Calculated properties

BC8 Si, at p = 4 GPa
functional: GGA-PBEsol
remark: doubtful: the k-mesh, or the interpolation on it, may be too coarse
mean linear thermal expansion coefficient at 300 K: -3.592 10⁻⁶/K
mean Grüneisen parameter at 300 K: -0.614
experiment: Si (Fd-3m) at ambient pressure: linear thermal expansion coefficient = 2.6 10⁻⁶/K (substrate); Si (diamond, Fd-3m) at ambient pressure: Grüneisen parameter = 0.44

Ca2AgIn [Fm-3m]
functional: rev-vdW-DF2
lowest optical phonon at the zone centre (negative if imaginary): 58.76 cm⁻¹

Pb3TeO4I2 [Amm2]
functional: r²SCAN
mean electron effective mass: 0.42 m_e

ordered Sn0.8Ge0.2Te [I4], [100], [001] shear strain component = +3.38%
functional: HSE
computed smallest direct gap: 0.436 eV
energy relative to the unstrained cell: -1.792 meV/atom
shear stress: 0.069 GPa